Q: What does PBE+D2 give for a sheet of InScSTe2 (remark: doubtful)?
A: The ionization potential is 4.9 eV.

Task: estimate the PBE+D3 result for a sheet of Sb2Se2Te (bilayer, parallel stacking, Se over Te) (remark: doubtful).
Answer: ionization potential 4.3 eV

Task: estimate the LDA result for a sheet of MoSTe (parallel-stacked bilayer with S in the hollow position) (remark: doubtful).
Answer: ionization potential 3.6 eV

Q: What does optB88-vdW give for a sheet of Ga2SeS (180°-twisted bilayer, Se-on-Ga stacking) (remark: doubtful)?
A: The ionization potential is 6.2 eV.

Task: estimate the HSE06+D3(BJ) result for a sheet of stannic sulfide (180°-twisted bilayer, S-on-S stacking).
Answer: ionization potential 7.3 eV

Q: What does r²SCAN give for a sheet of ScSbSe2Te (remark: doubtful)?
A: The ionization potential is 4.8 eV.

Q: What does PBE+D3(BJ) give for a sheet of Tl2O (two layers, turned 180°, Tl over Tl)?
A: The ionization potential is 4.5 eV.

Q: What does r2SCAN+rVV10 give for a sheet of molybdenum(IV) sulfide (180°-twisted bilayer, S-on-S stacking)?
A: The ionization potential is 5.9 eV.